DFT results

When Ga2HfO5 (Cmcm, #63) is calculated with r2SCAN meta-GGA, the energy at which optical absorption first reaches 10 per micrometre is 5.348 eV, the reflectance (589 nm) is 10.55 %, the optical constant n at 589 nm is 1.962, the imaginary refractive index (589 nm) is 0.000, the optical constant n at 193 nm is 2.574 and the imaginary refractive index (193 nm) is 0.662.
When double perovskite strontium aluminum tantalate (Fm-3m, #225) is calculated with mBJ, the energy at which optical absorption first reaches 10 per micrometre is 5.713 eV, the reflectance (589 nm) is 10.39 %, the optical constant n at 589 nm is 1.951, the imaginary refractive index (589 nm) is 0.000, the optical constant n at 193 nm is 2.488 and the imaginary refractive index (193 nm) is 1.526.